First-principles data

Compound	System	Theory	Remark	Binding energy of the Co 2p3/2 photoemission line (zero at the Fermi level, calibrated using one measured line) [eV]
adsorbate-free Co(0001)	surface Co atom (bonded to 9 Co, and to F of the adsorbate; 0.1 Å above the adsorbate-free surface's top heavy atom; one of 7 alike) beside reacted SF6 (split into F4S (on Co) and 2 × F (on Co)), coverage = 1.19/nm2	PBEsol ΔSCF on r²SCAN+rVV10 geometries	its lab check passed, but had no case like this; its calibration, in a metal, may not carry over; other products may be lower; about the mean of a spin-split line	778.14
clean CoSi2(111) with the surface stacking sequence Si/Co/Si	surface Co atom (bonded to 7 Si, and to N of the adsorbate; 1.3 Å below the adsorbate-free surface's top heavy atom) beside intact adsorbed NO, coverage = 0.91/nm2	r²SCAN ΔSCF on r²SCAN+rVV10 geometries	its lab check passed, but had no case like this; its calibration, in a metal, may not carry over	778.60